First-principles data

At the DFT (r2SCAN) level, Ba4ClHN2 (No. 166) (cell parameters taken from Sr4N2HCl) shows an avg. NN distance rNN of 2.722 Å and a mean first-shell distance ⟨R⟩ for the Ba site of 2.676 Å. According to hybrid DFT (HSE06), Ta2Nb3WC6 (P3m1) has a calculated Eg of 0.00 eV.